Calculated properties

Crystal & System & Method & Remark & Result \\
\hline
Sn in place of one Co atom 3.8 Å below the Si-terminated CoSi2(111) surface & - & rev-vdW-DF2 & metastable, as a structure with a displaced host atom lies lower & height of the tin atom over the uppermost atoms of the pristine surface -3.50 Å; off-center displacement of Sn 0.28 Å; shortest Sn–Si distance 2.62 Å; Bader charge on Sn -0.19 e; largest atomic displacement in the host lattice 0.74 Å \\
Sn in place of one Mo atom in the top plane of the Mo(100) surface & - & rev-vdW-DF2 & - & height of the tin atom over the uppermost atoms of the pristine surface 0.45 Å; off-center displacement of Sn 0.50 Å; shortest Sn–Mo distance 2.95 Å; Bader charge on Sn -0.18 e; largest atomic displacement in the host lattice 0.22 Å \\
single tin atom substituted into the rhodium lattice 3.7 Å beneath the (100) face & - & rev-vdW-DF2 & - & height of the tin atom over the uppermost atoms of the pristine surface -3.71 Å; off-center displacement of Sn 0.02 Å; shortest Sn–Rh distance 2.74 Å; Bader charge on Sn 0.82 e; largest atomic displacement in the host lattice 0.09 Å \\
Sn in place of one Al atom 1.1 Å below the Al-terminated Al3Ta(110) surface & - & rev-vdW-DF2 & - & height of the tin atom over the uppermost atoms of the pristine surface -0.78 Å; off-center displacement of Sn 0.27 Å; shortest Sn–Ta distance 2.77 Å; shortest Sn–Al distance 2.78 Å; Bader charge on Sn -0.95 e; largest atomic displacement in the host lattice 0.13 Å \\
Sn_Ir in the first atomic plane of stepped Ir(211) & - & rev-vdW-DF2 & - & height of the tin atom over the uppermost atoms of the pristine surface 0.40 Å; off-center displacement of Sn 0.42 Å; shortest Sn–Ir distance 2.83 Å; Bader charge on Sn 0.65 e; largest atomic displacement in the host lattice 0.08 Å \\
Sn in place of one Rh atom 0.5 Å below the Si-terminated MnP-type RhSi(011) surface & axes b < a < c, Sn relaxes off the site & rev-vdW-DF2 & - & height of the tin atom over the uppermost atoms of the pristine surface 0.87 Å; off-center displacement of Sn 1.50 Å; shortest Sn–Rh distance 2.74 Å; shortest Sn–Si distance 2.78 Å; Bader charge on Sn 0.47 e; largest atomic displacement in the host lattice 0.26 Å \\
one tin atom substituting for nickel in the uppermost plane of the nickel-terminated (100) face of delta-Ni2Si & axes b < a < c & rev-vdW-DF2 & - & height of the tin atom over the uppermost atoms of the pristine surface 0.76 Å; off-center displacement of Sn 0.76 Å; shortest Sn–Si distance 2.77 Å; shortest Sn–Ni distance 2.81 Å; Bader charge on Sn 0.40 e; largest atomic displacement in the host lattice 0.36 Å \\
single tin atom substituted into the ruthenium lattice 4.2 Å beneath the (0001) face & - & rev-vdW-DF2 & - & height of the tin atom over the uppermost atoms of the pristine surface -4.18 Å; off-center displacement of Sn 0.01 Å; shortest Sn–Ru distance 2.73 Å; Bader charge on Sn 0.56 e; largest atomic displacement in the host lattice 0.12 Å \\
Sn in place of one Al atom 4.4 Å below the Al/Ir-terminated IrAl(110) surface & - & rev-vdW-DF2 & - & height of the tin atom over the uppermost atoms of the pristine surface -4.34 Å; off-center displacement of Sn 0.05 Å; shortest Sn–Ir distance 2.62 Å; shortest Sn–Al distance 3.02 Å; Bader charge on Sn 0.95 e; largest atomic displacement in the host lattice 0.13 Å \\
Sn in place of one Ta atom 4.2 Å below the Si-terminated TaSi2(10-12) surface & - & rev-vdW-DF2 & metastable, as a structure with a displaced host atom lies lower & height of the tin atom over the uppermost atoms of the pristine surface -4.00 Å; off-center displacement of Sn 0.15 Å; shortest Sn–Si distance 2.72 Å; shortest Sn–Ta distance 3.03 Å; Bader charge on Sn 0.32 e; largest atomic displacement in the host lattice 0.34 Å \\
Sn in place of one Mo atom 5.0 Å below the Si-terminated tetragonal MoSi2(112) surface & - & rev-vdW-DF2 & - & height of the tin atom over the uppermost atoms of the pristine surface -4.86 Å; off-center displacement of Sn 0.18 Å; shortest Sn–Si distance 2.73 Å; shortest Sn–Mo distance 3.09 Å; Bader charge on Sn 0.29 e; largest atomic displacement in the host lattice 0.46 Å \\
Sn in place of one Co atom in the top plane of the ferromagnetic Co(0001) surface & - & rev-vdW-DF2 & - & height of the tin atom over the uppermost atoms of the pristine surface 0.75 Å; off-center displacement of Sn 0.75 Å; shortest Sn–Co distance 2.63 Å; Bader charge on Sn 0.23 e; change in the slab's magnetic moment -2.6 μB; largest atomic displacement in the host lattice 0.05 Å \\
Sn_Ti defect 1.3 Å beneath the Al-terminated (110) surface of Al3Ti & Sn relaxes off the site & rev-vdW-DF2 & - & height of the tin atom over the uppermost atoms of the pristine surface 0.88 Å; off-center displacement of Sn 2.13 Å; shortest Sn–Al distance 2.85 Å; Bader charge on Sn -0.57 e; largest atomic displacement in the host lattice 0.23 Å \\
one Sn-for-Si substitution 3.1 Å deep in C54-type TiSi2(111) with Si termination & axes a < b < c & rev-vdW-DF2 & the clean surface is partly reconstructed & height of the tin atom over the uppermost atoms of the pristine surface -3.03 Å; off-center displacement of Sn 0.09 Å; shortest Sn–Si distance 2.66 Å; shortest Sn–Ti distance 2.68 Å; Bader charge on Sn -0.26 e; largest atomic displacement in the host lattice 0.26 Å \\